Simulation summary

With DFT (PBEsol), we obtain for ordered Cd0.6Hg0.4S0.8Se0.2 (R3m) a Voigt–Reuss–Hill shear modulus of 16.31 GPa, an E_VRH of 44.80 GPa, an elastic stiffness c11 of 86.54 GPa, an elastic stiffness c12 of 47.86 GPa, an elastic stiffness c13 of 42.15 GPa and an elastic stiffness c33 of 91.73 GPa.

Calculations on CdMg2S2Se (Cmc21) with PET-OMAD-S (machine-learned potential) yield a Voigt–Reuss–Hill shear modulus of 15.79 GPa, an E_VRH of 43.15 GPa, a Poisson's ratio from the Hill-averaged bulk and shear moduli of 0.367, a vL (polycrystal) of 4.654 km/s, an isotropic aggregate VS of 2.136 km/s and a Debye characteristic temperature from elastic data of 247.3 K.